DFT results

PW91 gives orthorhombic Sr₂CaWO₆ (No. 59) (remark: doubtful: it includes the strain energy of another functional's geometry) an E_f of -2.80 eV per atom.

PET-OMAD-S (machine-learned potential) predicts that trigonal ZrTa₅C₆ (No. 164) has an E_f of -0.76 eV per atom.

GGA-PBEsol gives triclinic Al₃GaB₂N₆ (No. 1) an E_f of -1.18 eV per atom.

DFT-LDA predicts that tetragonal WSO₆ (No. 99) (remark: doubtful: it includes the strain energy of another functional's geometry) has an E_f of -1.70 eV per atom.